{"formula": "GaMoO4", "sg": "I41md", "xc": "harmonic phonons (r²SCAN+U, with PBEsol+U's Born charges)", "r2SCAN+U frequency of the lowest zone-center optical mode (imaginary reported as negative) [1/cm]": 143, "r2SCAN+U wavenumber of the highest optical mode at Γ excluding the non-analytical term [1/cm]": 842, "r2SCAN+U frequency of the lowest cell-doubling zone-boundary phonon (imaginary modes listed as negative) [1/cm]": 88, "frequency of the most unstable phonon mode from r²SCAN+U (negative, or 0 if all modes are stable) [1/cm]": 0, "maximum phonon frequency (r2SCAN+U) [1/cm]": 843, "average phonon frequency (r2SCAN+U) [1/cm]": 394}
{"formula": "ordered Ba1.75Ca0.25NbVO6", "sg": "Cm, monoclinic", "case": "element: Ca", "xc": "harmonic phonons (r²SCAN+U, with PBEsol+U's Born charges)", "r2SCAN+U frequency of the lowest zone-center optical mode (imaginary reported as negative) [1/cm]": 30, "r2SCAN+U wavenumber of the highest optical mode at Γ excluding the non-analytical term [1/cm]": 766, "r2SCAN+U frequency of the lowest cell-doubling zone-boundary phonon (imaginary modes listed as negative) [1/cm]": 32, "frequency of the most unstable phonon mode from r²SCAN+U (negative, or 0 if all modes are stable) [1/cm]": 0, "maximum phonon frequency (r2SCAN+U) [1/cm]": 766, "average phonon frequency (r2SCAN+U) [1/cm]": 315}